Calculated properties

Crystal & Functional & Remark & Thermochemical threshold E$_{th}$(0 K) [eV] \\
\hline
CF$_{3}$⁻ + In(CF$_{3}$) fragmentation channel in DEA to gaseous In(CF$_{3}$)$_{2}$ & B2GP-PLYP-D3(BJ)//ωB97X-D3(BJ) & not checked against measurements & -0.92 \\
CBr⁻ + Cl dissociation channel of electron attachment to an isolated CClBr molecule & B2GP-PLYP-D3(BJ)//ωB97X-D3(BJ) & not checked against measurements & 1.82 \\